First-principles data

r2SCAN+rVV10 run on I4/mcm W5Si3(110)/P-4m2 AlInAs2(100) [zincblende (110)] interface (remark: this method failed a lab check: work of separation) finished: work per unit area to separate the interface into two free surfaces = 2.36 J/m2
r2SCAN+rVV10 run on Pnma Ca2Sn(100)/C2/c Lu2SiO5(11-1) interface finished: work per unit area to separate the interface into two free surfaces = 1.36 J/m2, shortest nearest-neighbor distance across the interface = 2.23 angstrom, interface dipole = 0.488 eV
r2SCAN+rVV10 run on R-3m BaGeF6(11-20)/R-3m GeSb2Te4(0001) interface finished: work per unit area to separate the interface into two free surfaces = 0.204 J/m2, shortest nearest-neighbor distance across the interface = 3.05 angstrom, interface dipole = 0.191 eV
r2SCAN+rVV10 run on Pm-3m TmIn3(110)/I-42d CuInTe2(110) interface (remark: this method failed a lab check: work of separation) finished: work per unit area to separate the interface into two free surfaces = 1.48 J/m2